First-principles data

formula & system & functional & remark & result \\
\hline
Sb-for-Ge substitution at the Al/Ge interface, Al(001) on Ge(001) & sheet concentration of 1.55×10¹⁴ atoms/cm² & DFT (r2SCAN) & the reference site may not be converged; an idealized interface; this method failed its lab check & segregation energy from bulk Ge -0.90 eV \\
C in place of Si at the interface of Al(001) on Si(001) & 1.69×10¹⁴ per cm² & DFT (r2SCAN) & the contact is strongly strained; an idealized interface; this method failed its lab check & segregation energy from bulk Si -1.16 eV \\
substitutional Sn on the Ge site at the GeO$_{2}$/Ge(001) interface & sheet concentration of 0.78×10¹⁴ atoms/cm² & DFT (r2SCAN) & an idealized interface; this method failed its lab check & segregation energy from bulk Ge -0.07 eV; electron potential energy step due to the dopant, GeO$_{2}$ side minus Ge side 0.01 eV \\
substitutional Pt on the Pd site at the Pd(001)/GaAs(001) interface & sheet concentration of 0.78×10¹⁴ atoms/cm² & DFT (r2SCAN) & an idealized interface; this method failed its lab check on Si and Ge & segregation energy from bulk Pd 0.01 eV; ΔΦ$_{Bn}$ (doped − undoped) 0.01 eV \\
substitutional S on Ge or Si sites at the Si$_{0.5}$Ge$_{0.5}$/Si(110) interface & sheet concentration of 1.19×10¹⁴ atoms/cm² & DFT (r2SCAN) & the alloy is an ordered stand-in & segregation energy from bulk Si -0.07 eV; interface segregation energy with respect to a bulk-like site in Si$_{0.5}$Ge$_{0.5}$ 0.03 eV; ΔE for impurity transfer (bulk Si → bulk Si$_{0.5}$Ge$_{0.5}$) -0.10 eV \\
Cl_i at the SiO$_{2}$/Si$_{0.75}$Ge$_{0.25}$(001) heterointerface & sheet concentration of 1.66×10¹⁴ atoms/cm² & DFT (r2SCAN) & another sort of site lies lower; a nearly equal site gives another shift; a lone dopant may differ; an idealized interface; this method failed its lab check & interface segregation energy with respect to a bulk-like site in Si$_{0.75}$Ge$_{0.25}$ -2.16 eV \\
interfacial bismuth impurity on germanium lattice sites, NiGe(101) on Ge(111) & sheet concentration of 0.9×10¹⁴ atoms/cm² & DFT (r2SCAN) & the reference site may not be converged; an idealized interface; this method failed its lab check & segregation energy from bulk Ge -1.23 eV; interface segregation energy with respect to a bulk-like site in NiGe -1.10 eV \\
substitutional Sb on Ge or Si sites at the Si$_{0.5}$Ge$_{0.5}$/Si(110) interface & sheet concentration of 1.19×10¹⁴ atoms/cm² & hybrid DFT (HSE06) & the alloy is an ordered stand-in & segregation energy from bulk Si 0.02 eV; interface segregation energy with respect to a bulk-like site in Si$_{0.5}$Ge$_{0.5}$ -0.01 eV; ΔE for impurity transfer (bulk Si → bulk Si$_{0.5}$Ge$_{0.5}$) 0.02 eV \\
interfacial germanium impurity on silicon lattice sites, TiN(001) on Si(001) & sheet concentration of 1.35×10¹⁴ atoms/cm² & DFT (r2SCAN) & an idealized interface; this method failed its lab check & segregation energy from bulk Si -0.16 eV; ΔΦ$_{Bn}$ (doped − undoped) -0.01 eV \\
NiSi(010)/Si(001) interface with interstitial H & sheet concentration of 1.69×10¹⁴ atoms/cm² & hybrid DFT (HSE06) & another sort of site lies lower; this method puts another site lower; an idealized interface; the same calculation in r2SCAN failed its lab check & segregation energy from bulk Si -1.29 eV; interface segregation energy with respect to a bulk-like site in NiSi -0.54 eV; ΔE for impurity transfer (bulk Si → bulk NiSi) -0.75 eV; ΔΦ$_{Bn}$ (doped − undoped) -0.15 eV \\
Si in place of Al or Ga at the interface of AlAs on GaAs(001) & 1.56×10¹⁴ per cm² & DFT (r2SCAN) & - & interface segregation energy with respect to a bulk-like site in GaAs 0.02 eV; interface segregation energy with respect to a bulk-like site in AlAs -0.03 eV; partition energy in AlAs relative to GaAs 0.05 eV \\
Se in place of Ge or Si at the interface of C49-TiSi2(010) on Si0.5Ge0.5(001) & 1.62×10¹⁴ per cm² & hybrid DFT (HSE06) & a lone dopant may differ; an idealized interface; the same calculation in r2SCAN failed its lab check & interface segregation energy with respect to a bulk-like site in Si$_{0.5}$Ge$_{0.5}$ -2.96 eV; segregation energy from bulk C49-TiSi$_{2}$ -2.62 eV; dopant partitioning energy, C49-TiSi$_{2}$ relative to Si$_{0.5}$Ge$_{0.5}$ -0.34 eV \\
substitutional Te on the Si site at the C49-TiSi$_{2}$(131)/Si(111) interface & sheet concentration of 1.3×10¹⁴ atoms/cm² & hybrid DFT (HSE06) & the reference site may not be converged; an idealized interface; the same calculation in r2SCAN failed its lab check & segregation energy from bulk Si -2.29 eV; segregation energy from bulk C49-TiSi$_{2}$ -2.35 eV; impurity energy difference between bulk C49-TiSi$_{2}$ and bulk Si, E(C49-TiSi$_{2}$) − E(Si) 0.06 eV \\
Te substituting for Ge or Si at the NiSi$_{0.5}$Ge$_{0.5}$(010)/Si$_{0.5}$Ge$_{0.5}$(001) interface & sheet concentration of 1.62×10¹⁴ atoms/cm² & hybrid DFT (HSE06) & a nearly equal site gives another shift; a lone dopant may differ; an idealized interface; the same calculation in r2SCAN failed its lab check & interface segregation energy with respect to a bulk-like site in NiSi$_{0.5}$Ge$_{0.5}$ -0.56 eV; partition energy in NiSi$_{0.5}$Ge$_{0.5}$ relative to Si$_{0.5}$Ge$_{0.5}$ -0.63 eV; ΔΦ$_{Bn}$ (doped − undoped) -0.38 eV \\
Sb substituting for Ge or Si at the PtSi(110)/Si$_{0.5}$Ge$_{0.5}$(111) interface & sheet concentration of 1.25×10¹⁴ atoms/cm² & hybrid DFT (HSE06) & the reference site may not be converged; a lone dopant may differ; an idealized interface; the same calculation in r2SCAN failed its lab check & interface segregation energy with respect to a bulk-like site in Si$_{0.5}$Ge$_{0.5}$ -1.14 eV; interface segregation energy with respect to a bulk-like site in PtSi -1.83 eV; partition energy in PtSi relative to Si$_{0.5}$Ge$_{0.5}$ 0.69 eV \\
Zn-for-Ga/In substitution at the TiN(001)/In$_{0.5}$Ga$_{0.5}$As(001) heterointerface & sheet concentration of 1.44×10¹⁴ atoms/cm² & hybrid DFT (HSE06) & an idealized interface; the same calculation in r2SCAN failed its lab check on Si and Ge & interface segregation energy with respect to a bulk-like site in In$_{0.5}$Ga$_{0.5}$As -0.46 eV \\